Crystal; Space group; Case; Functional; Remark; Result
gas-phase ligand exchange Ti(N(CH3)2)3Cp + SiH2Cl2 → Ti(N(CH3)2)2CpCl + SiH2ClN(CH3)2; -; -; PBE0-D3(BJ)//ωB97X-D3(BJ); not checked against measurements; enthalpy barrier at 298 K with respect to the free reactants on the singlet potential energy surface 19.0 kJ/mol
bare InP (110) surface; -; "reaction Bi(CH3)3(g) → Bi(CH3)2* + CH3* (dissociative adsorption; Bi(CH3)2 goes to the P atom and CH3 to the In atom) at two bonded surface atoms (bare In and bare P), 1.47 nm² cell"; transition-state theory on RPBE//r²SCAN+rVV10; r2SCAN+rVV10 missed its lab check on barriers; "log10 of the pseudo-first-order rate constant (s⁻¹) for reaction of a free site with the gas at 1 Torr and 400 °C -9.1; log10 of the pseudo-first-order rate constant (s⁻¹) for reaction of a free site with the gas at 1 Torr and 550 °C -7.2; log10 of the pseudo-first-order rate constant (s⁻¹) for reaction of a free site with the gas at 1 Torr and 700 °C -5.9"
the aqueous cleavage of the Ge-O bond of Ge(GeH3)3-OGeH3 (a cluster model of germanium's native oxide) by F⁻; -; 3 further explicit waters, etchant at 1 mol/L, associative path; LC-ωPBE-D3(BJ)/SMD//B3LYP-D4; this method missed its lab check; "Gibbs free energy of association of the separated reactants into the reactant complex at 25 °C 32.8 kJ/mol; free energy of the adduct intermediate relative to the isolated reactants at 25 °C 44.3 kJ/mol; relative Gibbs energy of the post-reaction complex (25 °C, separated reactants as zero) 57.0 kJ/mol"
hydroxylated monoclinic HfO2(001), with 7.6 bridging OH per nm², then modified (OH replaced by Cl: 1.9 per nm²); -; recoil ejection of HfCl from the surface, kick along the outward normal to the group HfCl as a whole, which has 5 Hf-O bonds to the surface and whose Hf lies 2.25 Å below the highest atom, 1.06 nm² cell at 0 K; RPBE on r²SCAN geometries; not checked against measurements; frozen-fragment dissociation energy for loss of neutral HfCl 18.13 eV
the aqueous cleavage of the Si-N bond of Si(NH2)2(OH)-N(SiH3)2 (a cluster model of silicon nitride) by two HF; -; 3 further explicit waters, etchant at 1 mol/L, its parts already together, an alternative to the lowest path found, associative path; LC-ωPBE-D3(BJ)/SMD//B3LYP-D4; "this method missed its lab check; the vibrations don't confirm a saddle; ωB97M-V's Si-N barriers are far below those from measured etch rates"; Δ‡G at 25 °C (greatest increase from the reactants or any preceding local minimum) 82.4 kJ/mol
clean (111) surface of copper; -; "Si atom (in a molecule with no bond to the surface; bonded to C and 3 Cl) of intact adsorbed Si(nPr)Cl3, coverage 1.14 per nm²"; RPBE ΔSCF on r²SCAN+rVV10 geometries; "its lab check passed, but had no case like this; at best metastable, as a reacted form is lower; a charge-transfer final state, so the main line may lie higher"; binding energy of the Si 2p3/2 photoemission line (zero at the Fermi level, calibrated using one measured line) 102.77 eV
elementary step MoCl4* → MoCl3* + Cl* on Si-terminated MoSi2(112) (tetragonal phase) at an initial Cl* coverage of 8.1 nm⁻²; -; 1.24 nm² cell; optB88-vdW//rev-vdW-DF2; "the same calculation in rev-vdW-DF2 missed its lab check on clean surfaces' barriers; the surface itself rearranges; the layer has a lower arrangement that the search missed; may include a further rebuilding of the surface; no saddle, and the path may rise further"; barrier along the proposed path, relative to the adsorbed reactant 1.97 eV
a-Ga-Zn-O (cation ratio Ga:Zn = 1:2); -; "O atom (bonded to 1 Ga and 2 Zn; 3.10 Å from the defect) at an O vacancy (charge 0; the missing O was bonded to 2 Ga and 2 Zn; nearest metals Ga at 1.5 Å, Zn at 1.5 Å, Ga at 1.9 Å, Zn at 2.9 Å and Ga at 3.5 Å)"; HSE06 on r²SCAN geometries; "such values missed their lab check; a learned potential made the glass"; electric quadrupole coupling constant C_Q of the O-17 nucleus 4.80 MHz
alpha-Al2O3; R-3c; C on O's site next to C on O's site, charge +1, spin 1/2, about C1 symmetry, nucleus: Al with 5 O at 1.83 to 2.06 Å and 1 C at 2.09 Å, 2.09 Å from the atom with the most spin; PBEsol on HSE06 geometries; the isotropic part lacks core polarization; "isotropic component of the aluminum-27 hyperfine interaction 141 MHz; b(²⁷Al) = (A∥ − A_iso)/2 10.5 MHz"
luzonite-type AlGa3As4; -; Be(Ga), an ordered alloy; r²SCAN; -; Bader charge of the Be atom in charge state -1 1.58 e
one vanadium atom on free-standing monolayer 1H-MoTe2 with one molybdenum vacancy; -; -; r²SCAN+rVV10; this method missed its lab check; "binding energy at the most stable site, relative to the free atom (positive = bound) 8.71 eV; ETS − E_free atom for penetration through the sheet -2.65 eV; E_f at the lowest-energy site (μ_V = bulk V) -3.79 eV; ETS for penetration vs. bulk V 2.27 eV; lowest-energy-site energy with respect to an adatom on the pristine monolayer -6.86 eV; energy relative to an adatom on the pristine sheet at the transition state for passing through -0.80 eV"
amorphous In-Ga oxide (In:Ga = 2:1); -; In atom (bonded to 6 O at 2.08 to 2.56 Å), defect-free, quenched sample 3; HSE06 on r²SCAN geometries; "such values missed their lab check, which had only other elements; a learned potential made the glass"; ¹¹⁵In quadrupolar coupling constant C_Q -190 MHz
a-In–Ga–Zn–O with cation ratio In:Ga:Zn = 10:1:1; -; In atom (bonded to 6 O at 2.14 to 2.28 Å), defect-free, quenched sample 7; HSE06 on r²SCAN geometries; "such values missed their lab check, which had only other elements; a learned potential made the glass"; ¹¹⁵In quadrupolar coupling constant C_Q 176 MHz
gaseous SiCl2(OH); -; name: dichloro(hydroxo)silicon; G0W0@ωB97X-D3(BJ)//ωB97X-D3(BJ); not checked against measurements; "binding energy of occupied level 13, counted from the highest, with levels of like energy grouped 19.5 eV; binding energy of occupied level 14, counted from the highest, with levels of like energy grouped 25.4 eV; binding energy of occupied level 15, counted from the highest, with levels of like energy grouped 26.0 eV; binding energy of occupied level 16, counted from the highest, with levels of like energy grouped 32.3 eV"
amorphous In-Zn oxide (In:Zn = 1:1); -; "Zn atom (bonded to 4 O; 3.45 Å from the defect) at interstitial H (charge -1; as a hydroxyl; nearest metals In at 2.2 Å, Zn at 2.3 Å, Zn at 2.3 Å, Zn at 2.5 Å and Zn at 2.8 Å)"; HSE06 on r²SCAN geometries; "such values missed their lab check; a learned potential made the glass; it may ionize in a larger cell; metals trap two of the electrons, and in HSE06 such forms are almost never as stable as charge +1"; ⁶⁷Zn quadrupolar coupling constant C_Q 20.6 MHz
OH-terminated α-quartz SiO2(0001) (geminal silanols, 9.7 OH/nm²); -; etch step (*O)2SiF(OH) + HF(g) + H2O(g) → (*O)2SiF2 + H2O(g) + H2O(g) (HF replacing OH, with H2O as the proton's relay), 1.44 nm² cell; r²SCAN+rVV10; -; "calculated E_gap (thin slab, incl. surface states, before reaction) 6.26 eV; calculated thin-slab E_gap incl. surface states after reaction and desorption of any volatile product 6.22 eV"